Simulation summary

| Crystal | Symmetry | System | experimental value | Method | Remark | Result |
|---|---|---|---|---|---|---|
| TiMnO4 | Cmmm | - | - | SevenNet-0 (machine-learned potential) | - | shear modulus (VRH average) 80.13 GPa; modulus of elasticity (Hill average) 210.6 GPa |
| ordered W0.5Mo0.5O3 | - | ultrathin sheet | - | HSE03 | doubtful | ionization potential 8.79 eV |
| TaPtS2Se2 | P-3m1 | on the lattice of VPtS2Se2 | - | DFT-LDA | - | D(E) averaged from about 0.2 eV below to about 0.2 eV above E_F 0.363 states/eV per atom |
| Cd2TiMnO6 | #123 | - | - | SevenNet-l3i5 (machine-learned potential) | without LO-TO splitting | highest phonon wavenumber at q = 0 (without LO–TO splitting) 668 cm-1 |
| Co4GeSi3 | R3 | at 16 GPa | - | SevenNet-0 (machine-learned potential) | without LO-TO splitting | highest phonon wavenumber at q = 0 (without LO–TO splitting) 459 cm-1 |
| Ta2ZrCN2 | #8 | - | - | vdW-DF | - | D(E) averaged from about 0.4 eV below to about 0.4 eV above E_F 0.427 states/eV per atom |
| GeSb2Te4 | I-4m2 | - | - | PET-MAD-S 1.6 (machine-learned potential) | - | cell volume per atom 31.8 Å^3/atom |
| HfGeO4 | #113 | - | - | r2SCAN meta-GGA | - | computed lowest direct bandgap 3.251 eV |
| La2PbSnO6 | #87 | - | - | AM05 | - | computed E_gap 1.28 eV |
| wurtzite MgSe | - | - | MgSe (zinc blende, F-43m): band gap = 4.05 eV (300 K) | HSEsol | - | computed lowest direct bandgap 3.526 eV |
| TiSiO4 | P-6m2 | +0.5% uniaxial strain along [11-20] | - | rigid-ion Morse (force field) | - | cell volume per atom 20.0 Å^3/atom |
| CsN2 | #139 | - | - | DFT (PBEsol) | - | lowest zone-centre optic mode frequency (negative when imaginary) 152.5 cm-1 |
| PdSe2 | #205 | ε_[001] = +1.2%, uniaxial | unstrained PdSe2 (distorted pyrite-type orthorhombic, Pbca): density = 6.77 g/cm³ | rev-vdW-DF2 | - | D_calc 7.259 g/cc; mean NN distance 2.507 angstrom; shortest Pd–neighbor distance in the first coordination shell 2.593 angstrom; longest Pd bond length in the first coordination shell 2.630 angstrom; mean ε_trans -0.492 % |
| InTe | - | ultrathin sheet | - | r2SCAN meta-GGA | - | ionization potential 5.24 eV |
| Fe2CoNi | #123 | - | - | DFT (PBEsol) | without LO-TO splitting | highest phonon wavenumber at q = 0 (without LO–TO splitting) 260 cm-1 |
| CuPt-ordered InGaAs2 | R3m | - | - | WC | - | cell volume per atom 26.0 Å^3/atom |
| CaHfLi2Sn4 | #123 | - | - | rev-vdW-DF2 | - | formation enthalpy -0.34 eV atom⁻¹ |
| LaAlO3 | #156 | - | - | DFT (PBEsol) | - | CBM effective mass 0.38 m0 |
| Y2Ga2AlInN6 | #1 | - | - | DFT (PBE) | - | hole effective mass m_h* harmonically averaged over directions 1.559 m0 |
| W3VS4Te4 | #6 | - | - | r²SCAN+D3(BJ) | - | formation enthalpy -0.52 eV atom⁻¹ |
| Al4P2AsSb | #160 | - | - | DFT (PBE) | - | computed E_gap 0.38 eV |
| fcc Ag | - | - | - | r2SCAN meta-GGA | - | total DOS at the Fermi energy 0.262 states/eV per atom; ⟨v_F⟩ 14.70 10⁵ m/s |
| Ta2Si | #140 | (100) plane strained biaxially by +2% | - | r2SCAN meta-GGA | - | cell volume per atom 16.4 Å^3/atom |
| 6H-SiC | - | starting from P63mc structure 2 | SiC (3C, F-43m): smallest direct gap = 6.0 eV (298 K) | HSEsol | - | computed lowest direct bandgap 4.115 eV |